Computed values

| Crystal | Symmetry | Case | Method | Remark | Result | experimental value |
|---|---|---|---|---|---|---|
| rock-salt scandium arsenide | Fm-3m | - | r2SCAN | - | electron-phonon coupling constant λ 0.102; electrons' mean free path at 300 K 30.89 nm | - |
| cubic TaW2Nb | F-43m | using the TaW2Mo cell parameters | r2SCAN | - | electron-phonon coupling constant λ 0.402 | - |
| cubic HfN (hafnium nitride) | Fm-3m | using the HfC cell parameters | r2SCAN | - | electron-phonon coupling constant λ 1.322; electrons' mean free path at 300 K 2.808 nm | - |
| hexagonal nickel(II) sulfide | - | under uniaxial strain of -2.4% in the [1-100] direction, other dimensions fixed | PBEsol | - | electron-phonon coupling constant λ 0.712; electrons' mean free path at 300 K 3.280 nm | - |
| CsCl-type TiRu | - | - | PBEsol | - | electron-phonon coupling constant λ 0.140; electrons' mean free path at 300 K 34.11 nm | - |
| rock-salt zirconium carbide | - | - | PBEsol | - | electron-phonon coupling constant λ 0.172; electrons' mean free path at 300 K 22.18 nm | - |
| fcc iridium | - | - | r2SCAN | - | electron-phonon coupling constant λ 0.429; electrons' mean free path at 300 K 8.520 nm | electron–phonon coupling constant = 0.35 (fcc) |
| famatinite Cu3SbS4 | I-42m | shear strain of +2.25% between the [110] and [001] directions | PBEsol | doubtful | electron-phonon coupling constant λ 0.264; electrons' mean free path at 300 K 6.507 nm | - |